Simulation summary

rutile GeO$_2$, F atom occupying an O lattice site (FO), N$_{defect}$ = 1e20 cm^-3, charge state +1, free-carrier scattering omitted
functional: PBEsol (partly with r²SCAN force constants) + T-matrix and Boltzmann transport
remark: the same calculation in r2SCAN missed its lab check on dopants that give free carriers; the defect's scattering is probably a little low
κ$_{lat}$ perpendicular to c at 300 K: 33.9 W/(m K)
lattice thermal conductivity along the c axis at 300 K: 55.1 W/(m K)

wurtzite AlN, Au atom occupying an Al lattice site (AuAl), defect density 1e20 cm-3, +1 charge state, 3 unpaired spins, electron-phonon scattering not included
functional: PBEsol (partly with r²SCAN force constants) + T-matrix and Boltzmann transport
remark: the same calculation in r2SCAN missed its lab check on dopants that give free carriers; the defect's scattering is probably a little low; leaves out scattering by the defect's spin or reorientation; from a small supercell, whose images affect the defect strongly
κ$_{lat}$ perpendicular to c at 300 K: 104 W/(m K)
lattice thermal conductivity along the c axis at 300 K: 113 W/(m K)

zinc-blende AlAs [F-43m], Si on As's site, charge -1, no free-carrier scattering, 1e20 defects/cm³
functional: HSE06 (partly with r²SCAN force constants) + T-matrix and Boltzmann transport
remark: the same calculation in r2SCAN missed its lab check on dopants that give free carriers; the defect's scattering is probably a little low
phonon thermal conductivity at 300 K with defect-induced force-constant changes but no mass difference: 83.6 W/(m K)

MgO [#225], Cu atom occupying a Mg lattice site (CuMg), charge state -1, free-carrier scattering neglected
functional: r²SCAN + T-matrix and Boltzmann transport
remark: this method missed its lab check on dopants that give free carriers; the defect's scattering is probably a little low
lattice thermal conductivity (LTC) with 1 × 10^17 defects/cm^3 at T = 300 K: 53.8 W/(m K)
k$_L$ (300 K, defect conc. 1e18 cm⁻³): 53.6 W/(m K)
300 K lattice thermal conductivity at a defect density of 1E19 cm-3: 52.0 W/(m K)
phononic thermal conductivity at 300 K with 1 × 10²⁰ defects per cubic centimeter: 43.4 W/(m K)
lattice thermal conductivity at 300 K for a defect concentration of 1 × 10²¹ cm⁻³: 22.1 W/(m K)

wurtzite BeO [#186], vacant Be lattice site, direction-averaged, q = -2, n$_{def}$ = 1e20 cm⁻³, carrier-phonon scattering not included
functional: HSE06 (partly with r²SCAN force constants) + T-matrix and Boltzmann transport
remark: the same calculation in r2SCAN missed its lab check on dopants that give free carriers; the defect's scattering is probably a little low; a lower structure may have been missed; this charge state may not be the stable one
phonon thermal conductivity k$_{ph}$ at 300 K for a Casimir length of 20 nm: 43.4 W/(m K)
phonon thermal conductivity k$_{ph}$ at 300 K for a Casimir length of 100 nm: 92.2 W/(m K)
phonon thermal conductivity k$_{ph}$ at 300 K for a Casimir length of 1000 nm: 150 W/(m K)

zinc-blende GaSb, H atom occupying a Sb lattice site (HSb), q = -2, H relaxed off-site to a vacancy–interstitial-like geometry, no electron–phonon scattering, defect density 1e20 cm⁻³
functional: HSE06 (partly with r²SCAN force constants) + T-matrix and Boltzmann transport
remark: the same calculation in r2SCAN missed its lab check on dopants that give free carriers; the defect's scattering is probably a little low; from a small supercell, whose images affect the defect strongly; rough, as an atom is too loosely held to be harmonic
phonon thermal conductivity k$_{ph}$ at 300 K for a Casimir length of 20 nm: 2.71 W/(m K)
phonon thermal conductivity k$_{ph}$ at 300 K for a Casimir length of 100 nm: 4.09 W/(m K)
phonon thermal conductivity k$_{ph}$ at 300 K for a Casimir length of 1000 nm: 5.86 W/(m K)

c-BN, Si atom occupying a B lattice site (SiB), N$_{defect}$ = 1e20 cm^-3, charge state +1, free-carrier scattering omitted
functional: HSE06 (partly with r²SCAN force constants) + T-matrix and Boltzmann transport
remark: the same calculation in r2SCAN missed its lab check on dopants that give free carriers; the defect's scattering is probably a little low
phonon thermal conductivity at 300 K with defect-induced force-constant changes but no mass difference: 765 W/(m K)

β-CSi, Zn in an interstitial position ($\mathrm{Zn_{i}}$), charge state +2, free-carrier scattering neglected
functional: r²SCAN + T-matrix and Boltzmann transport
remark: this method missed its lab check on dopants that give free carriers; the defect's scattering is probably a little low; may not be converged in the phonon mesh
lattice thermal conductivity (LTC) with 1 × 10^17 defects/cm^3 at T = 300 K: 502 W/(m K)
k$_L$ (300 K, defect conc. 1e18 cm⁻³): 482 W/(m K)
300 K lattice thermal conductivity at a defect density of 1E19 cm-3: 387 W/(m K)
phononic thermal conductivity at 300 K with 1 × 10²⁰ defects per cubic centimeter: 209 W/(m K)

diamond cubic Si [#227], substitutional Nb atom (NbSi), charge state +1, off-center Nb, free-carrier scattering neglected
functional: HSE06 (partly with r²SCAN force constants) + T-matrix and Boltzmann transport
remark: the same calculation in r2SCAN missed its lab check on dopants that give free carriers; rough, as it's largely extrapolated to long waves; from a small supercell, whose images affect the defect strongly
lattice thermal conductivity at 300 K for a defect concentration of 1 × 10²¹ cm⁻³: 24.0 W/(m K)

bixbyite In$_2$O$_3$, Ni atom occupying an In lattice site (NiIn), S$_6$ site of the In sublattice, net charge +1, 1x10^20 defects per cm^3, ignoring scattering by free electrons and holes
functional: PBEsol (partly with r²SCAN force constants) + T-matrix and Boltzmann transport
remark: the same calculation in r2SCAN missed its lab check on dopants that give free carriers; the defect's scattering is probably a little low; the change in the bonds probably reaches beyond the atoms calculated
phonon thermal conductivity k$_{ph}$ at 300 K for a Casimir length of 20 nm: 3.38 W/(m K)
phonon thermal conductivity k$_{ph}$ at 300 K for a Casimir length of 100 nm: 5.62 W/(m K)
phonon thermal conductivity k$_{ph}$ at 300 K for a Casimir length of 1000 nm: 9.45 W/(m K)

GaInO$_4$Zn [#160], S atom occupying an O lattice site (SO), ordered model, O site with 1 Ga and 3 Zn nearest neighbors, neutral defect density 1e20 cm⁻³, isotropic average
functional: PBEsol (partly with r²SCAN force constants) + T-matrix and Boltzmann transport
remark: the same calculation in r2SCAN missed its lab check; the real, disordered material conducts heat much less well
LTC at 300 K with the defect modelled solely by its mass difference ΔM: 23.1 W/(m K)
phonon thermal conductivity at 300 K with defect-induced force-constant changes but no mass difference: 20.7 W/(m K)

wurtzite GaN, Li atom occupying a Ga lattice site (LiGa), defects of charge -2, no scattering by free electrons or holes, mean over crystal directions
functional: PBEsol (partly with r²SCAN force constants) + T-matrix and Boltzmann transport
remark: the same calculation in r2SCAN missed its lab check on dopants that give free carriers; the defect's scattering is probably a little low
lattice thermal conductivity (LTC) with 1 × 10^17 defects/cm^3 at T = 300 K: 224 W/(m K)
k$_L$ (300 K, defect conc. 1e18 cm⁻³): 222 W/(m K)
300 K lattice thermal conductivity at a defect density of 1E19 cm-3: 200 W/(m K)
phononic thermal conductivity at 300 K with 1 × 10²⁰ defects per cubic centimeter: 125 W/(m K)
lattice thermal conductivity at 300 K for a defect concentration of 1 × 10²¹ cm⁻³: 46.5 W/(m K)